{"compound": "Mn at the bcc Mo Σ17 (530)[001] symmetric tilt grain boundary", "system": "solute swapped for a Mo atom 2.6 Å from the plane of the boundary, one per 0.87 nm² of boundary area", "method": "DFT (r2SCAN)", "remark": "this method missed its lab check", "solute segregation energy, referenced to a substitutional site in bulk Mo (negative values favour segregation) [eV]": 0.00}
{"compound": "titanium segregated at the Mo(110)∥TiN(001) coincidence interface", "system": "one impurity atom per 0.84 nm², near-coincidence match of 12:10 surface cells, in-plane rotation 26.2°, misfit accommodated by straining TiN -1.9% and -4.1%", "method": "DFT (r2SCAN)", "remark": "not checked against measurements; an idealized interface, with no sites tried inside the TiN", "solute segregation energy to the lowest-energy site from a substitutional site in bulk Mo (negative if bound) [eV]": -0.09}
{"compound": "F at the coincidence interface of Mo(110) with bcc Ta(110)", "system": "one solute atom per 0.63 nm², matched at 9:8 surface cells, rotated by 19.5°, Ta strained by 1.1% and 1.1%", "method": "RPBE", "remark": "not checked against measurements; an idealized interface, with no sites tried inside the Ta; an atom of the conductor has entered the other material; a lower, rearranged form isn't counted", "solute segregation energy to the lowest-energy site from a substitutional site in bulk Mo (negative if bound) [eV]": -1.97}
{"compound": "Cl at the Mo(110)/α-quartz SiO2(0001) coincidence interface with O-terminated SiO2", "system": "most stable interstitial site, solute density one per 1.19 nm², cells matched 17:6 at the surfaces, in-plane twist 4.7°, SiO2 strains -0.9% and -4.3%", "method": "DFT (r2SCAN)", "remark": "not checked against measurements; an idealized interface, with no sites tried inside the SiO2; the partner has distorted", "solute segregation energy, referenced to a substitutional site in bulk Mo (negative values favour segregation) [eV]": -4.47}